crystal & symmetry & system & functional & defect's formation energy in mid-gap, under the growth that favours it [eV] & interstitial's formation energy in mid-gap, from its element [eV] \\
\hline
trigonal InGeSe3 & P-31m & N_i center & the study of a defect (r²SCAN+rVV10, against HSE06's band edges) & 3.56 & 2.53 \\